Computed values

single Ge adatom on Si(100)-(2×1):H (1 H per Si dimer atom) by r²SCAN+rVV10 -> minimum adatom–Si distance in the ground-state adsorption geometry 2.40 angstrom, adatom height at the lowest-energy site, relative to the outermost atom of the clean surface 0.16 angstrom, Bader charge at the lowest-energy site 0.07 e, absolute Hirshfeld spin moment of the adatom at its most stable site 0.00 μB
a single Zr adatom on bare NiSi(010), in the setting Pnma, whose b is the shortest axis by r²SCAN+rVV10 (remark: the thin slab distorts; the surface is metastable, as it has a lower form) -> nearest-neighbor Si distance at the saddle point of the minimum-barrier hop 2.45 angstrom, hTS of the easiest hop (zero at the clean surface's outermost atom) 1.50 angstrom, q_Bader at the saddle point of the easiest hop 1.16 e, absolute Hirshfeld spin moment of the adatom at the saddle point of the easiest hop 0.34 μB
a single N adatom on bare β-Si3N4(0001) by r²SCAN+rVV10 (remark: a lower site may have been missed; the surface is metastable, as it has a lower form) -> nearest-neighbor Si distance at the saddle point of the minimum-barrier hop 1.81 angstrom, hTS of the easiest hop (zero at the clean surface's outermost atom) 0.90 angstrom, q_Bader at the saddle point of the easiest hop -0.73 e, absolute Hirshfeld spin moment of the adatom at the saddle point of the easiest hop 1.36 μB
single Nb adatom on bare CoSi2(111), ending in a Si-Co-Si trilayer by r²SCAN+rVV10 -> minimum adatom–Si distance in the ground-state adsorption geometry 2.50 angstrom, adatom height at the lowest-energy site, relative to the outermost atom of the clean surface 0.93 angstrom, Bader charge at the lowest-energy site 0.99 e, absolute Hirshfeld spin moment of the adatom at its most stable site 0.00 μB
single Co adatom on Ta(110) with Si in a quarter of its top layer by r²SCAN+rVV10 (remark: the adatom is metastable, as it's lower once it enters or rearranges the surface; probably depends on the cell's size; the added element's arrangement is assumed) -> minimum adatom–Si distance in the ground-state adsorption geometry 2.26 angstrom, adatom height at the lowest-energy site, relative to the outermost atom of the clean surface 1.19 angstrom, Bader charge at the lowest-energy site -0.71 e, absolute Hirshfeld spin moment of the adatom at its most stable site 1.51 μB